## WRu₂Zn (No. 225)
vdW-DF-cx results
density of states N(E) averaged over approximately EF ± 0.2 eV: 0.155 states/eV per atom
mean Fermi speed: 5.157 10⁵ m/s